α-cristobalite SiO2(101) with 4.9 single silanols per nm², loss peak (mostly the O-H stretch of weakly hydrogen-bonded OH bonded to Si; the lower in wavenumber of 2 such) in the infrared difference spectrum (after less before, reacting groups only, field normal to the surface, 20 cm-1 line width) of the step O-H* + Ir(EtCp)(cod) → O-Ir(cod)* + EtCpH (cod = 1,5-cyclooctadiene), 1.6 nm² cell by r²SCAN+rVV10 (remark: not checked against measurements; the product may have lower forms) => IR intensity loss per cell (equivalent single line of the same peak height) 18 km/mol
otherwise Cl-covered Ge(001)-2×1, reaction GaCl3(g) → GaCl2* + Cl* (dissociative adsorption) at the two atoms of one dimer (bare Ge and bare Ge), 2.56 nm² cell by HSE06-D3(BJ)//r²SCAN+rVV10 (remark: r2SCAN+rVV10 missed its lab check on barriers; a higher saddle may lie on the way; a lower path may exist; the saddle covers only a later part of the step; the saddle covers only part of the step) => reverse activation energy 0.11 eV
hafnium silicate (HfSiO4) (space group I4_1/amd, no. 141), H_{i}–La_{Hf} center, charge -1, spin 1/2, about C1 symmetry, nucleus: Si with 4 O at 1.62 to 1.64 Å, 1.87 Å from the atom with the most spin by r²SCAN on HSE06 geometries (remark: this charge is never the stable one; the isotropic part lacks core polarization) => Fermi-contact hyperfine coupling a for silicon-29 28.7 MHz, ²⁹Si dipolar hyperfine coupling T (A∥ = a_iso + 2T) -1.32 MHz
silicon carbide (SiC) (space group F-43m, no. 216), substitutional Al on the Si site at the Si-core 90° Shockley partial, Burgers vector 1/6⟨112⟩, line along ⟨110⟩, glide plane (111), core structure: glide set, with the double-period reconstruction, one defect per 12.3 Å of line by r2SCAN meta-GGA => dNN(Al) at the dislocation core, q = +1 1.90 Å, Löwdin atomic charge of Al at the dislocation core (defect charge state +1) 0.84 e, distance r from the core center, most stable site, charge state +1 0.8 Å, Voronoi excess volume, before segregation, of its most favourable core site at charge +1 11.7 %
monoclinic hafnium oxide, La_{Hf}–C_{O} center, oxygen site having 3 hafnium neighbours, mean distance 2.08 Å, excess of spin-up over spin-down worth 1 μB at charge +2 and 2 μB at charge +1, charge +2 relaxed to a metastable form by HSE06 hybrid DFT (remark: it has rearranged away from the named sites; one charge is never the lowest (negative U)) => (2+/+) charge transition level above the VBM 2.36 eV, (2+/+) charge transition level below the CBM 3.36 eV
rutile GeO2 (space group P42/mnm), Os on Ge's site, charge +1, spin 3/2, about D2h symmetry, nucleus: Ge with 6 O at 1.85 to 1.90 Å, 3.47 Å from the atom with the most spin, mean of 4 alike by DD-PBE0 on HSE06 geometries (remark: the ground state is unsure; the isotropic part lacks core polarization) => ⁷³Ge isotropic HF parameter a -0.81 MHz, ⁷³Ge axial hyperfine parameter b (defined by A∥ = a + 2b) -0.13 MHz
interstitial Pt impurity in hydrogenated silicon carbonitride dielectric (amorphous SiCN:H, [H] = 39 at.%), q = +3, midgap Fermi level, mean over the most stable site in each supercell by PBEsol on r²SCAN geometries (remark: not checked against measurements; the glass is a bond-switching model; charge or spin leaves the guest in some cells; the glass settled further in some cells) => formation energy in the Pt-rich limit (bulk Pt reference) 6.40 eV, insertion energy relative to an isolated Pt atom -0.01 eV
a-InGaZnO (In:Ga:Zn = 5:1:6), O atom (bonded to 3 In and 1 Zn; 3.56 Å from the defect) at interstitial H (charge +1; as a hydroxyl; nearest metals Zn at 2.5 Å, Zn at 2.5 Å, Zn at 2.5 Å, Zn at 2.6 Å and Zn at 2.8 Å) by r2SCAN meta-GGA (remark: not checked against measurements; a learned potential made the glass; includes a lasting rearrangement of the glass; without the cell's charged background, about 0.2 eV higher per unit of positive charge; with the core hole its sign may differ) => initial-state O 1s core-level binding energy shift relative to the O average in the defect-free film 0.34 eV, change in the atom's initial-state O 1s binding energy on introducing the defect 0.03 eV
diffusion of the pair of substitutional As and a vacancy on Si sites in bulk C11b WSi2 by r2SCAN meta-GGA (remark: not checked against measurements) => E_mig 1.00 eV
MgZnSe2 (space group P-4m2, no. 115), La_{Mg} center, ordered alloy, at the chemical-potential limit that minimizes the defect formation energy, μ_La = -3.4 eV and μ_Mg = -1.3 eV referenced to the elements by r²SCAN+rVV10 with HSE06 band edges (remark: not checked against measurements) => defect formation energy at the valence band maximum (q = +1) -0.11 eV, defect formation energy at the valence band maximum (q = -1) 6.04 eV, defect formation energy with EF halfway between the VBM and CBM 1.36 eV
bare diamond(001) surface, 2×1 reconstructed, neutral P atom on C's site, A = 1.01 nm² per surface cell by r²SCAN+rVV10 (remark: a carrier lies partly on the slab's underside; its electronic state is in doubt; the reference's carrier lies at the surface, so it depends on that one's depth) => mean host–P bond length for substitutional P in the fourth atomic layer under a dimer row 1.68 Å, mean P–host bond length at a layer-9 site 1.69 Å
(010) surface of YF3, reaction YI3* → Y vacancy + YI3(g) at a top Y atom (originally bonded to 8 F), surface area of 1.66 nm² per cell by rev-vdW-DF2//r²SCAN+rVV10 (remark: not checked against measurements) => etch product desorption energy 5.26 eV
aqueous Si-Si bond oxidation by H2O2 with added HCl in the SiH2(SiH3)-SiH3 cluster used to model silicon, concerted oxidation pathway, 3 extra explicit waters, 1 mol L⁻¹ pre-associated etchant by ωB97M-V/SMD//B3LYP-D4 (remark: this method missed its lab check) => gas-phase electronic energy component of the Gibbs free energy of activation at 25 °C 131.9 kJ/mol, implicit-solvent correction to the activation free energy at 25 °C -48.5 kJ/mol, zero-point vibrational energy (ZPVE) contribution to the Gibbs energy of activation at 25 °C -0.3 kJ/mol, thermal enthalpy part of the Gibbs energy barrier at 25 °C -0.1 kJ/mol
HfZrO4 (space group Pc), La on Hf's site next to Ti on Hf's site, polar orthorhombic phase, Hf and Zr in alternate (001) planes, charge 0, spin 1/2, about C1 symmetry, nucleus: La with 8 O at 2.21 to 3.00 Å, part of the defect, 4.7 Å from the atom with the most spin by HSE06 hybrid DFT (remark: a lower, rearranged state exists) => atomic spin population (Voronoi partitioning) 0.006 electrons, s contribution to the site's PAW-sphere spin magnetisation 0.001 electrons, PAW-sphere p spin population of the atom 0.004 electrons, f component of the site's PAW-sphere spin magnetisation 0.001 electrons
θ-alumina, H_{i} center, total magnetic moment 1 μB for q = 0 and 0 μB for q = -1 by HSE06 hybrid DFT (remark: one charge is never the lowest (negative U)) => acceptor ionization energy (0/-) 3.27 eV, (0/-) charge transition level below the CBM 3.31 eV
Ru(0001) with a (2×2) O adlayer at quarter-monolayer coverage in hcp hollows, band of the C-H stretch of CH3 bonded to three Ru (the higher in wavenumber of 2 such; one mode per cell) at the reacting site after the step AlMe3 → AlMe2* + Me*, in-plane cell area of 1.0 nm² by r²SCAN+rVV10 (remark: not checked against measurements; the product may have lower forms) => IIR per cell (E ⊥ surface) 0.8 km/mol